Simulation summary

When Hg1 K1 Se1 (space group C2/m, monoclinic) is calculated with r2SCAN, the E_f is -0.80 eV/atom. When Mg2 Ni1 Rh1 Sb2 (space group Ibam, orthorhombic) is calculated with HSE06 (remark: doubtful: it includes the strain energy of another functional's geometry), the E_f is -0.56 eV/atom. We ran MACE-MPA-0 (machine-learned potential) on Cr1 V1 (space group Imma, orthorhombic) and found that its E_f is -0.07 eV/atom. We ran rev-vdW-DF2 on Au6 In3 Sb2 (space group P21/c, monoclinic) (remark: doubtful: it includes the strain energy of another functional's geometry) and found that its E_f is -0.02 eV/atom. We ran rVV10 on a sheet of Ti2PSe2 (space group R-3m) (1 layer) and found that its E_f is -1.03 eV/atom. When ordered Hg0.2Zn0.8Te (space group I-4m2, tetragonal) is calculated with r2SCAN+D3(BJ)+SOC (remark: doubtful: it includes the strain energy of another functional's geometry), the E_f is -0.44 eV/atom. When La2 Rh1 Sn4 (space group Amm2, orthorhombic) is calculated with PBEsol, the E_f is -0.77 eV/atom. When Hf1 S2 Se2 Ti1 (space group C2/m, monoclinic) is calculated with rVV10, the E_f is -1.37 eV/atom. We ran r2SCAN+rVV10 on Nb2IrCo3 (space group P63/mmc) and found that its E_f is -0.16 eV/atom. We ran SevenNet-l3i5 (machine-learned potential) on Co1 Si1 Zr2 (space group Pmc21, orthorhombic) and found that its E_f is -0.70 eV/atom. We ran PBEsol on Cs1 Li4 O8 Rb3 Si2 (space group P1, triclinic) and found that its E_f is -2.28 eV/atom. We ran HSE06 on N2 S1 Te2 Y4 (space group C2/m, monoclinic) and found that its E_f is -1.90 eV/atom. When O8 Si1 Ti1 Zr2 (space group Pm, monoclinic) is calculated with WC (remark: doubtful: it includes the strain energy of another functional's geometry), the E_f is -3.01 eV/atom. When Sc4 Zr1 (space group I4/m, tetragonal) is calculated with PET-OMAD-S (machine-learned potential), the E_f is 0.02 eV/atom. We ran PBEsol on B1 Nb1 W1 (space group Cmcm, orthorhombic) and found that its E_f is -0.55 eV/atom. We ran LDA on Mg4 Pb4 S1 Se4 Te3 (space group P1, triclinic) (remark: doubtful: it includes the strain energy of another functional's geometry) and found that its E_f is -0.80 eV/atom. When KNaCu2S2 (space group Imm2) is calculated with SCAN+rVV10 (remark: doubtful: it includes the strain energy of another functional's geometry), the E_f is -0.82 eV/atom. We ran OFR2 on Ir1 P1 Te1 (space group Pmn21, orthorhombic) (remark: doubtful: it includes the strain energy of another functional's geometry) and found that its E_f is -0.52 eV/atom. We ran r2SCAN+D4 on ordered ZnSe0.5Te0.5 (space group Cm, monoclinic) (remark: doubtful: it includes the strain energy of another functional's geometry) and found that its E_f is -0.67 eV/atom. When Hf1 N3 Zr2 (space group P21/m, monoclinic) is calculated with TPSS (remark: doubtful: it includes the strain energy of another functional's geometry), the E_f is -1.86 eV/atom. We ran PET-OMat-S (machine-learned potential) on Fe4 Ga1 V1 W2 (space group Pmmm, orthorhombic) and found that its E_f is 0.02 eV/atom. When Co2Pt (space group I4/mmm) is calculated with BEEF-vdW (remark: doubtful: it includes the strain energy of another functional's geometry), the E_f is -0.01 eV/atom. When Sc3HfO (space group Cm) is calculated with HSE06, the E_f is -1.20 eV/atom. When Pd1 Sb1 Sr1 (space group I41md, tetragonal) is calculated with LDA (remark: doubtful: it includes the strain energy of another functional's geometry), the E_f is -0.91 eV/atom.